Computed values

| Compound | Symmetry | Case | Functional | Remark | Result | experimental value |
|---|---|---|---|---|---|---|
| AlTh2 | #140 | (101) surface plane, 11.2 Å film | DFT (r2SCAN) | - | average distance from each atom to its closest neighbor 3.062 Å; slab thickness between the outermost nuclei 9.706 Å; smallest interatomic separation 2.838 Å | - |
| GaInPSb | #160 | (11-20) surface plane, 4.3 Å film | PET-OMAD-S (machine-learned potential) | - | surface energy σ 0.35 J m-2 | - |
| CrTa3Se8 | - | two-dimensional structure | hybrid DFT (HSE06) | doubtful: this k-mesh is coarse for a metal | electron work function 4.77 eV | - |
| In4SbPAs2 | #6 | - | DFT (PBEsol) | - | density ρ 5.443 g/cm³; average distance from each atom to its closest neighbor 2.621 Å; average nearest-neighbor distance around P (CN = 4) 2.593 Å; average nearest-neighbor distance around Sb (CN = 4) 2.759 Å | - |
| MoP | P-6m2 | (11-20) surface, 6.4 Å film | DFT (PBEsol) | - | surface energy σ 2.65 J m-2 | - |
| SnMoSi | #153 | In_Sn center, 1 in 9 | DFT (r2SCAN) | - | ΔE_sub -0.08 eV | - |
| FeOCl-type zirconium nitride bromide | - | two-dimensional structure, 1 layer | DFT (LDA) | - | ionization potential (IP) 6.65 eV | - |
| In5AlAs6 | #8 | (010) surface plane, 12.7 Å film | DFT (PBEsol) | - | surface energy σ 0.55 J m-2 | - |
| silicon dioxide | #9 | (010) surface plane, 8.8 Å film | PET-OMat-S (machine-learned potential) | - | surface energy σ 1.73 J m-2 | SiO2 (phase not stated): mean surface energy 0.287 J/m² |
| RuNi | - | (100) film, about 8 Å thick ({111} on the underlying cubic axes), with Rh for the outermost Ni | DFT (LDA) | - | electron work function 5.63 eV | - |
| C49 TiSi2 | Cmcm | - | DFT (LDA) | - | average DOS within approximately ±0.2 eV of the Fermi level 0.274 states/eV per atom | - |
| MoTaS2Se2 | #156 | neutral V_Se center (next to 3 Ta), 24-atom cell, from the pure elements | PBE+D3(BJ) | - | formation energy 2.51 eV | - |
| ordered W0.125Mo0.875N | #25 | neutral V_Mo center (site 5 of 5), 32-atom cell, from the pure elements | DFT (PBEsol) | - | formation energy 0.24 eV | - |
| HfBaO2 | #160 | (11-20) surface plane, 3.7 Å film | DFT (PBE) | - | electron work function 2.26 eV | - |
| ordered W0.5Mo0.5S2 | #59 | two-dimensional structure, 1 layer | PBE+D3(BJ) | doubtful | CBM effective mass 0.44 m₀ | - |
| GaAlAs2 | Cm | - | DFT (PBE) | - | average nearest-neighbor distance around As (CN = 4) 2.491 Å | - |
| Mg4SiGe | P4/mmm | Li substituting for Mg, 1 in 16 | DFT (PBE) | - | a-axis lattice constant 4.507 Å; c 6.377 Å; mean dopant–neighbour distance over the 4 closest atoms 2.764 Å; atomic volume change ΔΩ/Ω0 -0.464 % | - |
| Sn2Se3S | - | Ga substituting for Sn (next to 6 Se) in a sheet, 1 in 12 | PET-OMat-S (machine-learned potential) | - | ΔE_sub 0.33 eV | - |
| ε-SnAg3 | #59 | (100) surface plane, 12.2 Å film | PBE+D3(BJ) | doubtful: it includes the strain energy of another functional's geometry | surface energy σ 1.08 J m-2 | - |
| CrKP2S7 | #5 | - | DFT (r2SCAN) | - | maximum site-projected spin moment 2.720 μ_B | - |
| FeI3 | P-31m | - | rev-vdW-DF2 | - | average DOS within approximately ±0.4 eV of the Fermi level 0.859 states/eV per atom; spin polarization around the Fermi energy -54.39 %; maximum site-projected spin moment 1.056 μ_B | - |
| bismuth monotelluride | #164 | - | PBE+D3(BJ) | - | calculated gap between the highest occupied and lowest unoccupied levels 0.062 eV | - |
| phenacite-type germanium(IV) nitride | - | (0001) surface plane, 4.7 Å film | PBE0@PBE | - | CBM depth below vacuum 5.34 eV | - |
| ordered SrSe0.25S0.75 | #221 | - | DFT (LDA) | - | atomic volume 26.6 Å3/atom | - |
| HgCdSSe | #160 | - | DFT (r2SCAN) | - | calculated gap between the highest occupied and lowest unoccupied levels 0.114 eV | - |
| tungsten silicide | - | (110)-oriented film, about 11 Å thick, with Nb for the outermost W | DFT (PBEsol) | - | calculated band gap 0.00 eV | - |
| theta-aluminium oxide | #12 | (100) surface plane, 11.5 Å film | DFT (PBEsol) | - | CBM depth below vacuum 2.66 eV | Al2O3 (phase not stated): electron affinity 1 eV |
| Ti6CN5 | P-1 | B substituting for N (site 1 of 3), 1 in 10 | DFT (r2SCAN) | - | ΔE_sub 2.68 eV | - |
| BaS | I4/mmm | Sb substituting for S, under +1% of biaxial strain in the (001) plane, 12.5% Sb | hybrid DFT (HSE06) | - | calculated largest Eg near the Fermi energy 1.466 eV; calculated gap between the highest occupied and lowest unoccupied levels 0.000 eV | undoped BaS (Fm-3m): band gap 3.78 eV |
| ordered Hg0.5Zn0.5Te | #160 | (11-20) surface plane, 4.4 Å film | DFT (LDA) | - | surface energy σ 0.27 J m-2 | - |
| Cu2NiCo5 | #10 | - | EAM (force field) | - | atomic volume 11.3 Å3/atom | - |
| YLaO2I2 | #74 | two-dimensional structure, 2 layers | r2SCAN+D3(BJ) | - | calculated band gap 4.10 eV | - |